DFT results

## Al7BN8 (space group Cm), Pt_B center, chemically ordered alloy
DD-RSH-CAM results
d_NN(Pt–N) at q = -3: 2.15 angstrom
Pt off-site displacement, q = -3: 0.58 angstrom